Computed values

Crystal  Theory  Remark  Log10 of the rate constant in cm³ molecule⁻¹ s⁻¹ (100 °C, high-pressure limit)  Log10 of the rate constant in cm³ molecule⁻¹ s⁻¹ (200 °C, high-pressure limit)  Log10 of the rate constant in cm³ molecule⁻¹ s⁻¹ (300 °C, high-pressure limit)  Log10 of the rate constant in cm³ molecule⁻¹ s⁻¹ (400 °C, high-pressure limit)
the gas-phase protolysis TaH2F3 + H2 → TaH3F2 + HF  transition-state theory with Eckart tunneling on CCSD(T)//ωB97X-D3(BJ)  the same calculation in ωB97M-V missed its lab check on rates; its basis overbinds saddles with such heavy atoms, so the barrier is probably too low  -31.6  -27.5  -24.8  -22.8
homogeneous gas-phase protolytic reaction between B(CH₃)₃ and PH₃ producing CH₃B(CH₃)PH₂ and CH₄  transition-state theory with Eckart tunneling on r²SCAN-D4//ωB97X-D3(BJ)  the same calculation in ωB97M-V missed its lab check on rates  -28.0  -25.0  -23.0  -21.6
gas-phase ligand exchange CrO₂Cl₂ + (CH₃)₂NNH₂ → CrO₂(CH₃N(CH₃)NH)Cl + HCl  transition-state theory with Eckart tunneling on PBE0-D3(BJ)//ωB97X-D3(BJ)  the same calculation in ωB97M-V missed its lab check on rates; part of the path wasn't followed, so the barrier may be higher  -18.3  -17.8  -17.4  -17.1
the gas-phase abstraction RuH2(PF3)4 + H → RuH(PF3)4 + H2  transition-state theory with Eckart tunneling on PBE0-D3(BJ)//ωB97X-D3(BJ)  not checked against measurements  -10.1  -10.1  -10.1  -10.1